Simulation summary

[r²SCAN] Co5InGa4 (P4/mmm): plasma energy ħω_p = 3.32 eV, square root of the mean-square Fermi velocity = 4.44 ×10⁵ m/s, product of resistivity and mean free path = 21.4 ×10⁻¹⁶ Ω m², lowest free-carrier plasma energy = 2.96 eV, highest plasma frequency ωp in any direction = 3.49 eV, product of bulk resistivity and mean free path (ρ0λ) along the optimal axis = 19.3 ×10⁻¹⁶ Ω m²
[r²SCAN] HfSn₂ (P6₂22, No. 180): plasma energy ħω_p = 4.68 eV, square root of the mean-square Fermi velocity = 7.01 ×10⁵ m/s, product of resistivity and mean free path = 16.3 ×10⁻¹⁶ Ω m², lowest free-carrier plasma energy = 4.35 eV, highest plasma frequency ωp in any direction = 4.84 eV, product of bulk resistivity and mean free path (ρ0λ) along the optimal axis = 15.0 ×10⁻¹⁶ Ω m²
[r²SCAN] La3PtSi3 (Imm2): plasma energy ħω_p = 1.80 eV, square root of the mean-square Fermi velocity = 2.33 ×10⁵ m/s, product of resistivity and mean free path = 39.5 ×10⁻¹⁶ Ω m², lowest free-carrier plasma energy = 0.86 eV, highest plasma frequency ωp in any direction = 2.30 eV, product of bulk resistivity and mean free path (ρ0λ) along the optimal axis = 25.4 ×10⁻¹⁶ Ω m²
[r²SCAN] AuGaSr₂ (P2₁/m, No. 11): plasma energy ħω_p = 2.84 eV, square root of the mean-square Fermi velocity = 3.93 ×10⁵ m/s, product of resistivity and mean free path = 27.7 ×10⁻¹⁶ Ω m², lowest free-carrier plasma energy = 1.50 eV, highest plasma frequency ωp in any direction = 4.38 eV, product of bulk resistivity and mean free path (ρ0λ) along the optimal axis = 12.9 ×10⁻¹⁶ Ω m²
[r²SCAN] NbNiY (Pmmn, No. 59): plasma energy ħω_p = 3.12 eV, square root of the mean-square Fermi velocity = 3.09 ×10⁵ m/s, product of resistivity and mean free path = 17.8 ×10⁻¹⁶ Ω m², lowest free-carrier plasma energy = 1.72 eV, highest plasma frequency ωp in any direction = 3.91 eV, product of bulk resistivity and mean free path (ρ0λ) along the optimal axis = 11.2 ×10⁻¹⁶ Ω m²
[r²SCAN] ordered Y₃Mg₀.₅Zn₀.₅ (I4/mmm, No. 139): plasma energy ħω_p = 2.32 eV, square root of the mean-square Fermi velocity = 2.65 ×10⁵ m/s, product of resistivity and mean free path = 25.5 ×10⁻¹⁶ Ω m², lowest free-carrier plasma energy = 0.93 eV, highest plasma frequency ωp in any direction = 2.77 eV, product of bulk resistivity and mean free path (ρ0λ) along the optimal axis = 18.1 ×10⁻¹⁶ Ω m²
[r²SCAN] PPd₄ (I4₁/a, No. 88): plasma energy ħω_p = 4.11 eV, square root of the mean-square Fermi velocity = 4.93 ×10⁵ m/s, product of resistivity and mean free path = 15.1 ×10⁻¹⁶ Ω m², lowest free-carrier plasma energy = 3.58 eV, highest plasma frequency ωp in any direction = 4.35 eV, product of bulk resistivity and mean free path (ρ0λ) along the optimal axis = 13.7 ×10⁻¹⁶ Ω m²
[r²SCAN] Ba5Au2Zn (I4/mcm): plasma energy ħω_p = 1.66 eV, square root of the mean-square Fermi velocity = 2.29 ×10⁵ m/s, product of resistivity and mean free path = 44.7 ×10⁻¹⁶ Ω m², lowest free-carrier plasma energy = 1.51 eV, highest plasma frequency ωp in any direction = 1.73 eV, product of bulk resistivity and mean free path (ρ0λ) along the optimal axis = 42.1 ×10⁻¹⁶ Ω m²
[r²SCAN] Ru₂Sc₈Zn (Imm2, No. 44): plasma energy ħω_p = 1.89 eV, square root of the mean-square Fermi velocity = 1.73 ×10⁵ m/s, product of resistivity and mean free path = 25.8 ×10⁻¹⁶ Ω m², lowest free-carrier plasma energy = 1.19 eV, highest plasma frequency ωp in any direction = 2.44 eV, product of bulk resistivity and mean free path (ρ0λ) along the optimal axis = 16.0 ×10⁻¹⁶ Ω m²
[r²SCAN] Sr3Mg2Au3In (Amm2): plasma energy ħω_p = 3.77 eV, square root of the mean-square Fermi velocity = 5.07 ×10⁵ m/s, product of resistivity and mean free path = 19.8 ×10⁻¹⁶ Ω m², lowest free-carrier plasma energy = 3.03 eV, highest plasma frequency ωp in any direction = 4.31 eV, product of bulk resistivity and mean free path (ρ0λ) along the optimal axis = 15.3 ×10⁻¹⁶ Ω m²
[r²SCAN] Al₄La₂MgPd₃ (P4̄m2, No. 115): plasma energy ħω_p = 4.00 eV, square root of the mean-square Fermi velocity = 4.14 ×10⁵ m/s, product of resistivity and mean free path = 13.7 ×10⁻¹⁶ Ω m², lowest free-carrier plasma energy = 2.42 eV, highest plasma frequency ωp in any direction = 4.59 eV, product of bulk resistivity and mean free path (ρ0λ) along the optimal axis = 10.5 ×10⁻¹⁶ Ω m²
[r²SCAN] As₃O₂Sc₄Sr₂ (I4/mmm, No. 139): plasma energy ħω_p = 2.51 eV, square root of the mean-square Fermi velocity = 3.60 ×10⁵ m/s, product of resistivity and mean free path = 30.3 ×10⁻¹⁶ Ω m², lowest free-carrier plasma energy = 0.87 eV, highest plasma frequency ωp in any direction = 3.01 eV, product of bulk resistivity and mean free path (ρ0λ) along the optimal axis = 21.0 ×10⁻¹⁶ Ω m²
[r²SCAN] AgBaZn₃ (Fmm2, No. 42): plasma energy ħω_p = 4.34 eV, square root of the mean-square Fermi velocity = 5.69 ×10⁵ m/s, product of resistivity and mean free path = 17.1 ×10⁻¹⁶ Ω m², lowest free-carrier plasma energy = 3.50 eV, highest plasma frequency ωp in any direction = 4.91 eV, product of bulk resistivity and mean free path (ρ0λ) along the optimal axis = 13.6 ×10⁻¹⁶ Ω m²
[r²SCAN] LaNiSi (P213): plasma energy ħω_p = 2.15 eV, square root of the mean-square Fermi velocity = 1.96 ×10⁵ m/s, product of resistivity and mean free path = 23.6 ×10⁻¹⁶ Ω m²
[r²SCAN] Au₂Ga (P2₁/m, No. 11): plasma energy ħω_p = 6.80 eV, square root of the mean-square Fermi velocity = 10.5 ×10⁵ m/s, product of resistivity and mean free path = 11.6 ×10⁻¹⁶ Ω m², lowest free-carrier plasma energy = 6.50 eV, highest plasma frequency ωp in any direction = 7.16 eV, product of bulk resistivity and mean free path (ρ0λ) along the optimal axis = 9.91 ×10⁻¹⁶ Ω m²
[r²SCAN] Ag₂MnPt₅ (I4/mmm, No. 139): plasma energy ħω_p = 4.54 eV, square root of the mean-square Fermi velocity = 4.54 ×10⁵ m/s, product of resistivity and mean free path = 13.3 ×10⁻¹⁶ Ω m², lowest free-carrier plasma energy = 3.20 eV, highest plasma frequency ωp in any direction = 5.08 eV, product of bulk resistivity and mean free path (ρ0λ) along the optimal axis = 10.7 ×10⁻¹⁶ Ω m²
[r²SCAN] Hf₄IrRh₅ (C2/m, No. 12): plasma energy ħω_p = 3.13 eV, square root of the mean-square Fermi velocity = 4.13 ×10⁵ m/s, product of resistivity and mean free path = 22.5 ×10⁻¹⁶ Ω m², lowest free-carrier plasma energy = 2.79 eV, highest plasma frequency ωp in any direction = 3.53 eV, product of bulk resistivity and mean free path (ρ0λ) along the optimal axis = 19.0 ×10⁻¹⁶ Ω m²
[r²SCAN] Ag₅AlZn₆ (Immm, No. 71): plasma energy ħω_p = 7.89 eV, square root of the mean-square Fermi velocity = 12.6 ×10⁵ m/s, product of resistivity and mean free path = 10.4 ×10⁻¹⁶ Ω m², lowest free-carrier plasma energy = 7.34 eV, highest plasma frequency ωp in any direction = 8.24 eV, product of bulk resistivity and mean free path (ρ0λ) along the optimal axis = 9.76 ×10⁻¹⁶ Ω m²
[r²SCAN] SrAg3Al3 (P21/m): plasma energy ħω_p = 3.73 eV, square root of the mean-square Fermi velocity = 6.35 ×10⁵ m/s, product of resistivity and mean free path = 23.8 ×10⁻¹⁶ Ω m², lowest free-carrier plasma energy = 3.14 eV, highest plasma frequency ωp in any direction = 4.21 eV, product of bulk resistivity and mean free path (ρ0λ) along the optimal axis = 19.8 ×10⁻¹⁶ Ω m²
[r²SCAN] AlScY₂ (P4mm, No. 99): plasma energy ħω_p = 2.16 eV, square root of the mean-square Fermi velocity = 2.56 ×10⁵ m/s, product of resistivity and mean free path = 28.8 ×10⁻¹⁶ Ω m², lowest free-carrier plasma energy = 1.84 eV, highest plasma frequency ωp in any direction = 2.31 eV, product of bulk resistivity and mean free path (ρ0λ) along the optimal axis = 26.0 ×10⁻¹⁶ Ω m²
[r²SCAN] LuThPd2 (Amm2): plasma energy ħω_p = 4.11 eV, square root of the mean-square Fermi velocity = 4.34 ×10⁵ m/s, product of resistivity and mean free path = 13.9 ×10⁻¹⁶ Ω m², lowest free-carrier plasma energy = 3.52 eV, highest plasma frequency ωp in any direction = 4.60 eV, product of bulk resistivity and mean free path (ρ0λ) along the optimal axis = 11.1 ×10⁻¹⁶ Ω m²
[r²SCAN] CuSnY₂ (P2₁/m, No. 11): plasma energy ħω_p = 2.21 eV, square root of the mean-square Fermi velocity = 3.24 ×10⁵ m/s, product of resistivity and mean free path = 35.2 ×10⁻¹⁶ Ω m², lowest free-carrier plasma energy = 1.97 eV, highest plasma frequency ωp in any direction = 2.37 eV, product of bulk resistivity and mean free path (ρ0λ) along the optimal axis = 29.4 ×10⁻¹⁶ Ω m²
[r²SCAN] Hf2PdCu (P4/mmm): plasma energy ħω_p = 4.50 eV, square root of the mean-square Fermi velocity = 3.77 ×10⁵ m/s, product of resistivity and mean free path = 10.1 ×10⁻¹⁶ Ω m², lowest free-carrier plasma energy = 4.46 eV, highest plasma frequency ωp in any direction = 4.52 eV, product of bulk resistivity and mean free path (ρ0λ) along the optimal axis = 10.0 ×10⁻¹⁶ Ω m²
[r²SCAN] Au₃Cu₂Sr (P6/mmm, No. 191): plasma energy ħω_p = 6.14 eV, square root of the mean-square Fermi velocity = 7.75 ×10⁵ m/s, product of resistivity and mean free path = 11.3 ×10⁻¹⁶ Ω m², lowest free-carrier plasma energy = 5.69 eV, highest plasma frequency ωp in any direction = 6.96 eV, product of bulk resistivity and mean free path (ρ0λ) along the optimal axis = 8.78 ×10⁻¹⁶ Ω m²
[r²SCAN] Cu₃InLa₂ (Fmmm, No. 69): plasma energy ħω_p = 3.16 eV, square root of the mean-square Fermi velocity = 3.10 ×10⁵ m/s, product of resistivity and mean free path = 17.4 ×10⁻¹⁶ Ω m², lowest free-carrier plasma energy = 2.39 eV, highest plasma frequency ωp in any direction = 3.50 eV, product of bulk resistivity and mean free path (ρ0λ) along the optimal axis = 14.1 ×10⁻¹⁶ Ω m²
[r²SCAN] Mg₂Rh₂Zr (Cmmm, No. 65): plasma energy ħω_p = 3.70 eV, square root of the mean-square Fermi velocity = 4.88 ×10⁵ m/s, product of resistivity and mean free path = 19.2 ×10⁻¹⁶ Ω m², lowest free-carrier plasma energy = 2.73 eV, highest plasma frequency ωp in any direction = 4.67 eV, product of bulk resistivity and mean free path (ρ0λ) along the optimal axis = 12.4 ×10⁻¹⁶ Ω m²
[r²SCAN] MgRhZr₂ (P4mm, No. 99): plasma energy ħω_p = 3.59 eV, square root of the mean-square Fermi velocity = 4.99 ×10⁵ m/s, product of resistivity and mean free path = 19.8 ×10⁻¹⁶ Ω m², lowest free-carrier plasma energy = 3.32 eV, highest plasma frequency ωp in any direction = 3.71 eV, product of bulk resistivity and mean free path (ρ0λ) along the optimal axis = 18.2 ×10⁻¹⁶ Ω m²
[r²SCAN] Bi₂Pd₇Pt₂ (Imm2, No. 44): plasma energy ħω_p = 3.44 eV, square root of the mean-square Fermi velocity = 3.27 ×10⁵ m/s, product of resistivity and mean free path = 15.3 ×10⁻¹⁶ Ω m², lowest free-carrier plasma energy = 3.15 eV, highest plasma frequency ωp in any direction = 3.70 eV, product of bulk resistivity and mean free path (ρ0λ) along the optimal axis = 13.3 ×10⁻¹⁶ Ω m²
[r²SCAN] CCePRu₂ (Cmcm, No. 63): plasma energy ħω_p = 2.04 eV, square root of the mean-square Fermi velocity = 2.48 ×10⁵ m/s, product of resistivity and mean free path = 32.7 ×10⁻¹⁶ Ω m², lowest free-carrier plasma energy = 1.59 eV, highest plasma frequency ωp in any direction = 2.45 eV, product of bulk resistivity and mean free path (ρ0λ) along the optimal axis = 26.5 ×10⁻¹⁶ Ω m²
[r²SCAN] Ir₄LaMg₈ (I4/mmm, No. 139): plasma energy ħω_p = 3.93 eV, square root of the mean-square Fermi velocity = 4.92 ×10⁵ m/s, product of resistivity and mean free path = 16.9 ×10⁻¹⁶ Ω m², lowest free-carrier plasma energy = 3.06 eV, highest plasma frequency ωp in any direction = 4.30 eV, product of bulk resistivity and mean free path (ρ0λ) along the optimal axis = 14.7 ×10⁻¹⁶ Ω m²
[r²SCAN] Y2NiSn4 (Amm2): plasma energy ħω_p = 3.98 eV, square root of the mean-square Fermi velocity = 6.33 ×10⁵ m/s, product of resistivity and mean free path = 20.8 ×10⁻¹⁶ Ω m², lowest free-carrier plasma energy = 2.88 eV, highest plasma frequency ωp in any direction = 4.60 eV, product of bulk resistivity and mean free path (ρ0λ) along the optimal axis = 15.9 ×10⁻¹⁶ Ω m²
[r²SCAN] Al₂InY₆ (Immm, No. 71): plasma energy ħω_p = 1.31 eV, square root of the mean-square Fermi velocity = 1.87 ×10⁵ m/s, product of resistivity and mean free path = 58.2 ×10⁻¹⁶ Ω m², lowest free-carrier plasma energy = 1.28 eV, highest plasma frequency ωp in any direction = 1.35 eV, product of bulk resistivity and mean free path (ρ0λ) along the optimal axis = 54.9 ×10⁻¹⁶ Ω m²